{"compound": "ScSb5Se6Te3", "space_group": "#8", "system": "2D sheet, 2 layers", "method": "LDA", "calculated band gap E_g [eV]": 0.3}
{"compound": "GaCdAsS (11-20) surface", "space_group": "#160", "system": "16.2 Å film", "method": "HSE06", "calculated band gap E_g [eV]": 1.9}
{"compound": "gallium(III) arsenide (100) surface", "space_group": "#136", "system": "13.8 Å film", "method": "HSEsol", "calculated band gap E_g [eV]": 1.6, "measured": "bulk GaAs (phase not stated): band gap = 1.42 eV (crystalline material)"}
{"compound": "Ru2CaSO5", "space_group": "#8", "method": "PBEsol", "calculated band gap E_g [eV]": 0.0}
{"compound": "Sn6PdBa2 (10-10) surface", "space_group": "#164", "system": "5.9 Å film", "method": "HSE06", "calculated band gap E_g [eV]": 0.0}
{"compound": "Au2RbAsS4", "space_group": "#23", "method": "GAM", "calculated band gap E_g [eV]": 1.6}
{"compound": "TlSe-type InGaSe2", "space_group": "I4/mcm", "system": "(100) surface, 4.0 Å film", "method": "HSE06", "calculated band gap E_g [eV]": 0.4}
{"compound": "Pd2Au3Sn2", "space_group": "C2/m", "system": "(100) surface, 9.2 Å film", "method": "LDA", "calculated band gap E_g [eV]": 0.0}
{"compound": "PdBaAs", "system": "thin (11-20)-oriented layer, about 9 Å thick, with Co for the outermost Pd", "method": "HSE06", "calculated band gap E_g [eV]": 0.0}
{"compound": "HfTe2Cl2", "space_group": "#12", "method": "MS-PBEl", "calculated band gap E_g [eV]": 0.0}
{"compound": "ordered Ba1.5Ca0.5Mg", "space_group": "#123", "method": "PBEsol", "calculated band gap E_g [eV]": 0.0}
{"compound": "ordered InP0.5Sb0.5 (110) surface", "space_group": "#38", "system": "3.6 Å film", "method": "HSE06", "calculated band gap E_g [eV]": 0.0}
{"compound": "NbPo2H", "space_group": "#160", "system": "2D sheet, 3 layers", "method": "PBEsol", "calculated band gap E_g [eV]": 0.6}
{"compound": "Al6MnSi2 (10-10) surface", "space_group": "#189", "system": "11.8 Å film", "method": "HSE12s", "calculated band gap E_g [eV]": 0.0}
{"compound": "La6NSe3S2 (010) surface", "space_group": "#12", "system": "12.3 Å film", "method": "BEEF-vdW", "calculated band gap E_g [eV]": 0.0}
{"compound": "AuInSb2", "space_group": "#156", "method": "r2SCAN+D4", "calculated band gap E_g [eV]": 0.0}